Ca2RhSn8 (space group P4/mmm) by r2SCAN → Rh–Sn nearest-neighbor distance 2.79 angstrom, shortest Sn–Sn distance 3.02 angstrom, Ca–Sn nearest-neighbor distance 3.31 angstrom
LiSrIn2Br5 (space group Cmc21) by r2SCAN+rVV10 → EFG tensor eigenvalue Vzz for Li 0.064 ×10²¹ V/m², Li-site field-gradient asymmetry parameter 0.06, abs(CQ) for Li 0.062 MHz, highest ν_NQR(Li) 0.031 MHz, EFG tensor eigenvalue Vzz for Sr 2.27 ×10²¹ V/m², Sr-site field-gradient asymmetry parameter 0.31
Rb2Mg(SeO3)2 (space group R-3m) by r2SCAN → abs(CQ) for O 8.43 MHz, highest ν_NQR(O) 2.53 MHz
Ti4ZnSn (space group C2/m) by r2SCAN → density of states at the Fermi energy including spin-orbit interaction 0.49 per eV per atom
barium cuprate (space group P3121) by r2SCAN → bulk modulus B 88 GPa [experiment: BaCuO2 (Im-3m): bulk modulus = 114 GPa]
La4Co2Pd (space group I-42d) by r2SCAN → number of electrons in occupied 4d states per Pd atom 9.2, occupied Pd 4d band center relative to the Fermi level -3.53 eV
RbIrS2 (space group R-3m) by r2SCAN → cell volume per atom 21.1 Å³/atom
LiSrN (space group Pnma) by r2SCAN shifted to the HSE06 gap → refractive index n (λ → ∞) 2.34, ε∞ 5.49, RI at 589 nm 2.67, zero-frequency electronic birefringence Δn(0) 0.039, 589 nm birefringence 0.134, direct absorption onset at α = 1 μm⁻¹ 2.15 eV